DFT results

lutetium oxyselenide [#164] by DFT (r2SCAN) => crystallographic density Dx 9.45 g cm⁻³, energy relative to the most stable decomposition products -75 meV atom⁻¹, E_coh 6.72 eV/atom